Calculated properties

HSE06 hybrid DFT predicts that ZnNi2Sb in No. 225 has a formation energy of -0.22 eV per atom.

r2SCAN+SOC gives MgLaCu in P4/nmm a formation energy of -0.11 eV per atom.

r2SCAN meta-GGA predicts that HfWSe4 in No. 12 (remark: doubtful: it includes the strain energy of another functional's geometry) has a formation energy of -0.85 eV per atom.

r2SCAN meta-GGA predicts that TaTi2CN2 in Cm has a formation energy of -1.12 eV per atom.

r2SCAN meta-GGA predicts that Ir2Al2Ge in No. 164 has a formation energy of -0.63 eV per atom.

PET-OMAD-S (machine-learned potential) predicts that B2 VRu has a formation energy of -0.23 eV per atom.

vdW-DF2 gives AcAg2BSe3S in No. 1 a formation energy of -0.79 eV per atom.

DFT-LDA predicts that W5Pb in Cmmm (remark: doubtful: it includes the strain energy of another functional's geometry) has a formation energy of 0.54 eV per atom.